We ran r²SCAN on HSE06 geometries on N on O's site in theta-Al2O3 in C2/m (charge +2, spin 1/2, on the O site with 3 Al at a mean 1.83 Å, about C1 symmetry) and found that its spin population summed over all Al atoms is 0.01 electrons, its spin population summed over all N atoms is 0.70 electrons and its spin population summed over all O atoms is 0.29 electrons.

When substitutional aluminum complexed with an iron interstitial defect in elemental silicon-I (net charge +1, S = 2 spin state, roughly Cs-symmetric) is calculated with r²SCAN on HSE06 geometries, the spin population summed over all Al atoms is 0.10 electrons, the spin population summed over all Fe atoms is 2.80 electrons and the spin population summed over all Si atoms is 1.11 electrons.

We ran PBEsol on HSE06 geometries on a carbon dopant on a nitrogen site complexed with an aluminum monovacancy in wurtzite aluminium nitride in P6_3mc (q = -1, S = 1/2, approximate Cs symmetry) (remark: this charge is never the stable one) and found that its spin population summed over all Al atoms is 0.02 electrons, its spin population summed over all C atoms is 0.01 electrons and its spin population summed over all N atoms is 0.96 electrons.

We ran HSE06 on an aluminum dopant on a gallium site complexed with a zinc monovacancy in InGaZnO4 (indium gallium zinc oxide) in P2/m (Ga/Zn row ordering, -1 charge state, spin-1/2, near-C1 symmetry) (remark: this charge is never the stable one) and found that its spin population summed over all Al atoms is 0.00 electrons, its spin population summed over all Ga atoms is -0.01 electrons, its spin population summed over all In atoms is 0.00 electrons, its spin population summed over all O atoms is 1.01 electrons and its spin population summed over all Zn atoms is 0.01 electrons.

We ran DD-PBE0 on HSE06 geometries on an aluminum dopant on a silicon site in alpha-quartz silicon(IV) oxide in P3_221 (charge state 0, total spin 1/2, approximate point group C1) (remark: HSE06, which gave the structure, may spread the hole too far) and found that its spin population summed over all Al atoms is -0.01 electrons, its spin population summed over all O atoms is 1.02 electrons and its spin population summed over all Si atoms is -0.01 electrons.

When substitutional aluminum in diamond (carbon) (defect charge 0, electron spin 1/2, point symmetry close to C_3v) is calculated with HSE06, the spin population summed over all Al atoms is 0.06 electrons and the spin population summed over all C atoms is 0.94 electrons.

We ran r²SCAN on HSE06 geometries on an aluminum dopant on a titanium site complexed with an oxygen monovacancy in anatase titanium(IV) oxide (charge state +2, total spin 1/2, approximate point group C1) (remark: the defect's images may have set the spin's place) and found that its spin population summed over all Al atoms is 0.00 electrons, its spin population summed over all O atoms is 1.07 electrons and its spin population summed over all Ti atoms is -0.07 electrons.